Calculated properties

Calculations on the Ru adatom on the Al/Ru-terminated (110) surface of Os$_{2}$Al$_{3}$-type Ru$_{2}$Al$_{3}$ (unreconstructed surface) with r2SCAN meta-GGA (remark: not checked against measurements; its lowest form is Ru on Al's site plus Al adatom; uses lower magnetic states in which it wasn't relaxed; this ideal face wouldn't be stable in equilibrium) yield an effective energy of formation at 300 °C with respect to the bulk stoichiometric crystal of 1.61 eV.

Calculations on Si_Mo-V_Mo pair in Mo$_{5}$Si$_{3}$ [I4/mcm, No. 140] with RPBE (remark: the same calculation in r2SCAN missed its lab check on diffusion in compounds) yield an E$_{f}$,eff (300 °C, stoichiometric composition) of 2.80 eV.

Calculations on the Ta vacancy on the Si-terminated (211) surface of CuAl$_{2}$-type Ta$_{2}$Si (unreconstructed surface) with DFT (PBEsol) (remark: not checked against measurements; another, rearranged cut of this plane is lower; this ideal face wouldn't be stable in equilibrium) yield an effective energy of formation at 300 °C with respect to the bulk stoichiometric crystal of 0.23 eV.

Calculations on the Cu vacancy on Al/Cu-terminated D513 Cu2Al3(11-20) (unreconstructed surface) with DFT (PBEsol) (remark: not checked against measurements; this ideal face wouldn't be stable in equilibrium) yield an effective energy of formation at 300 °C with respect to the bulk stoichiometric crystal of 0.44 eV.

With r2SCAN meta-GGA, we obtain for the Sc vacancy on Al-terminated L12 Al3Sc(110) (ideal cut, lowest-energy termination) (remark: not checked against measurements) an effective energy of formation at 300 °C with respect to the bulk stoichiometric crystal of 1.13 eV.

With r2SCAN meta-GGA, we obtain for the Si vacancy on Si-terminated C40 NbSi2(10-10) (top atoms shifted to the lowest form found in the cut's own cell) (remark: not checked against measurements) an effective energy of formation at 300 °C with respect to the bulk stoichiometric crystal of 0.36 eV.

With DFT (PBEsol), we obtain for Si_ad on Si-terminated LaSi$_{2}$(101) (ThSi$_{2}$ type) (unreconstructed surface) (remark: not checked against measurements; its lowest form is Si vacancy plus 2 × Si adatom; another, rearranged cut of this plane is lower; this ideal face wouldn't be stable in equilibrium) an effective energy of formation at 300 °C with respect to the bulk stoichiometric crystal of -1.07 eV.

Calculations on the Si adatom on the Pd/Si-terminated (10-10) surface of Fe$_{2}$P-type Pd$_{2}$Si (lowest-energy termination, no surface reconstruction) with r2SCAN meta-GGA (remark: not checked against measurements; the crystal distorts easily, so it may depend on the cell) yield an effective energy of formation at 300 °C with respect to the bulk stoichiometric crystal of 0.65 eV.

Calculations on the Al vacancy on Al-terminated θ-CuAl2(211) (lowest-energy termination, no surface reconstruction) with r2SCAN meta-GGA (remark: not checked against measurements; this ideal face wouldn't be stable in equilibrium) yield an effective energy of formation at 300 °C with respect to the bulk stoichiometric crystal of 0.39 eV.

Calculations on the Al vacancy on Al-terminated CsCl-type RhAl(210) (ideal cut, lowest-energy termination) with r2SCAN meta-GGA (remark: not checked against measurements) yield an effective energy of formation at 300 °C with respect to the bulk stoichiometric crystal of 0.47 eV.

With RPBE, we obtain for Ti-Si divacancy in TiSi2 [Cmcm] (remark: the same calculation in r2SCAN missed its lab check on diffusion in compounds) an E$_{f}$,eff (300 °C, stoichiometric composition) of 1.81 eV.

With DFT (PBEsol), we obtain for an aluminum interstitial (Al$_\text{i}$) in AlZr$_{3}$ [Pm-3m, No. 221] (remark: not checked against measurements) an E$_{f}$,eff (300 °C, stoichiometric composition) of 4.03 eV.